ωB97M-V//ωB97X-D3(BJ) run on gas-phase reaction Mo(MeCp)(CO)(NO) + Si(OH)(NH2)3 → MoH(OSi(NH2)3)(MeCp)(CO)(NO), second reactant: a molecular model of a silanol on nitride; surface modeled: silicon nitride finished: Eckart tunneling factor at the highest transition state (100 °C) = 1, Eckart tunneling factor at the highest transition state (200 °C) = 1, Eckart tunneling factor at the highest transition state (300 °C) = 1, Eckart tunneling factor at the highest transition state (400 °C) = 1
rev-vdW-DF2 run on the reaction SiF3N(CH3)2* → N(CH3)2* + SiF3* on Ni/Si-terminated NiSi(111) finished: N-Si distance in the transition state (breaking bond) = 1.91 Å, magnitude of the transition state's imaginary frequency (rigid slab) = 66 cm-1, net Bader charge on the adsorbate in the transition state = -0.38 e, zero-point correction to the forward barrier = -0.02 eV